{"compound": "Ni3Sb", "space_group": "P63/mmc", "system": "+1.5% biaxial strain in the (0001) plane", "method": "GGA-PBEsol", "density of states within about 0.2 eV of the Fermi energy [states/eV per atom]": 0.836, "strain energy Es [meV per atom]": 4.850, "mean in-plane normal stress in the tension-positive convention [GPa]": 3.873}
{"compound": "trigonal ordered Sn₀.₂₅Ge₀.₇₅", "space_group": "P3m1, #156", "method": "GFN1-xTB (tight binding)", "atomic volume [Å³/atom]": 26.1}